Calculated properties

We ran MACE-MPA-0 (machine-learned potential) on tetragonal BaGaAlSe4 (P4/nbm) ((001) plane strained biaxially by -0.75%) and found that its energy relative to the unstrained cell is 0.571 meV/atom and its mean in-plane stress, positive in tension is -0.414 GPa. When YAlO3 perovskite (under biaxial strain of -2.4% in the (001) plane, other dimensions fixed) is calculated with PET-MAD-S 1.6 (machine-learned potential), the energy relative to the unstrained cell is 17.71 meV/atom and the mean in-plane stress, positive in tension is -12.25 GPa. We ran DFT (PBEsol) on orthorhombic Ge2N2O (Cmc2_1) ((001) plane strained biaxially by +1.6%) and found that its energy relative to the unstrained cell is 4.438 meV/atom and its mean in-plane stress, positive in tension is 3.242 GPa. When fluorite CaF2 ((110) plane strained biaxially by +3%) is calculated with r2SCAN+D3(BJ), the energy relative to the unstrained cell is 10.98 meV/atom and the mean in-plane stress, positive in tension is 4.247 GPa. We ran DFT (LDA) on BaZnO2 (Cmcm) (-1% biaxial strain in the (001) plane) and found that its energy relative to the unstrained cell is 2.538 meV/atom and its mean in-plane stress, positive in tension is -2.634 GPa. We ran r2SCAN+D3(BJ) on monoclinic CdSbO2F (P2_1/m) ((100) plane strained biaxially by +1%) and found that its energy relative to the unstrained cell is 1.307 meV/atom and its mean in-plane stress, positive in tension is 1.362 GPa. When orthorhombic GeSi3 (Pmmn) ((001) plane strained biaxially by -1.5%) is calculated with MACE-MPA-0 (machine-learned potential), the energy relative to the unstrained cell is 3.602 meV/atom and the mean in-plane stress, positive in tension is -1.853 GPa. We ran DFT (r2SCAN) on dreyerite (BiVO4) (under biaxial strain of +1.6% in the (001) plane, other dimensions fixed) and found that its energy relative to the unstrained cell is 5.388 meV/atom and its mean in-plane stress, positive in tension is 3.562 GPa. When tetragonal MgZnTe2 (I-42d) ((110) plane strained biaxially by -1%) is calculated with DFT (r2SCAN), the energy relative to the unstrained cell is 1.443 meV/atom and the mean in-plane stress, positive in tension is -0.745 GPa. We ran GFN1-xTB (tight binding) on rhombohedral Ga3AlN4 (R3m) (uniaxially strained by +1.6% along [11-20]) and found that its energy relative to the unstrained cell is 1.413 meV/atom and its uniaxial stress, positive in tension is 2.206 GPa. When cubic AlAs (uniaxially strained by -3% along [110]) is calculated with GFN1-xTB (tight binding), the energy relative to the unstrained cell is 5.110 meV/atom and the uniaxial stress, positive in tension is -2.583 GPa. We ran AM05 on rhombohedral CdZnIn4O8 (R3m) ((0001) plane strained biaxially by +0.8%) and found that its energy relative to the unstrained cell is 1.288 meV/atom and its mean in-plane stress, positive in tension is 1.879 GPa. We ran vdW-DF3-opt1 on orthorhombic GaO (Imm2) (uniaxially strained by +1% along [010]) and found that its energy relative to the unstrained cell is 0.188 meV/atom and its uniaxial stress, positive in tension is 0.923 GPa. We ran vdW-DF3-opt1 on orthorhombic MgCu2SiSe4 (Pmn2_1) (applied [010]–[100] shear of +6.75%) and found that its energy relative to the unstrained cell is 6.614 meV/atom and its shear stress is 1.442 GPa. We ran DFT (r2SCAN) on tetragonal CdAs2 (I4_122) (uniaxially strained by -0.8% along [001]) and found that its energy relative to the unstrained cell is 0.340 meV/atom and its uniaxial stress, positive in tension is -0.536 GPa. We ran revM06 on kesterite Cu2ZnGeTe4 ((001) plane strained biaxially by -1.5%) and found that its energy relative to the unstrained cell is 3.062 meV/atom and its mean in-plane stress, positive in tension is -0.980 GPa.